Calculated properties

Sc₂GeO₅ (#15), (110) slab, O-terminated, with 2 O beneath by r2SCAN meta-GGA -> surface energy 1.4 J/m2
Hf₃Ge (#86), (001) slab, terminated by Hf (out of HfGe), with Ge (out of HfGe), Hf, 2 Hf, Hf, HfGe and HfGe beneath by r2SCAN meta-GGA -> surface energy 2.0 J/m2